DFT results

When NaCHN4·H2O (Pmma) is calculated with r2SCAN+rVV10 shifted to the HSE06 gap, the refractive index at 589 nm (along a) is 1.45, the refractive index at 589 nm (along b) is 1.73 and the refractive index at 589 nm (along c) is 1.71.
When MgGa2S4 (R-3m) is calculated with r2SCAN+rVV10 shifted to the HSE06 gap, the refractive index at 589 nm (across c) is 2.38 and the refractive index at 589 nm (along c) is 2.48.
When rhombohedral K3Ac3NpS8 (R-3m) is calculated with r2SCAN+rVV10 shifted to the HSE06 gap, the refractive index at 589 nm (across c) is 2.13 and the refractive index at 589 nm (along c) is 1.98.
When Cs2PdAt2Cl4 (I4/mmm) is calculated with r2SCAN shifted to the HSE06 gap+SOC, the refractive index at 589 nm (across c) is 2.54 and the refractive index at 589 nm (along c) is 2.39.
We ran r2SCAN+rVV10 shifted to the HSE06 gap on rhombohedral Cs2LiInCl6 (R-3m) and found that its refractive index at 589 nm (across c) is 1.76 and its refractive index at 589 nm (along c) is 1.77.
We ran r2SCAN+U shifted to the HSE06 gap on triclinic CsZnVP6O18 (P1) and found that its refractive index at 589 nm (at 49° from b) is 1.55, its refractive index at 589 nm (at 43° from c) is 1.56 and its refractive index at 589 nm (at 44° from a) is 1.59.
When orthorhombic FrBeF3 (Pnma) is calculated with r2SCAN shifted to the HSE06 gap+SOC, the refractive index at 589 nm (along a) is 1.46, the refractive index at 589 nm (along b) is 1.46 and the refractive index at 589 nm (along c) is 1.47.
We ran r2SCAN shifted to the HSE06 gap on triclinic SrHf15O31 (P1) and found that its refractive index at 589 nm (at 37° from b) is 2.05, its refractive index at 589 nm (at 48° from c) is 2.09 and its refractive index at 589 nm (at 42° from c) is 2.10.